r2SCAN+U gives LiCr2F6 (P4_2nm, tetragonal) a largest altermagnetic band splitting of 0.04 eV, an average AM spin splitting of 0.017 eV and an energy of the lowest non-altermagnetic order relative to the lowest altermagnetic order of 1.1 meV per magnetic atom.

r2SCAN+U+rVV10 predicts that CuNiBr4 (Pc, monoclinic) has a largest altermagnetic band splitting of 0.23 eV, an average AM spin splitting of 0.052 eV and an energy of the lowest non-altermagnetic order relative to the lowest altermagnetic order of 1.6 meV per magnetic atom.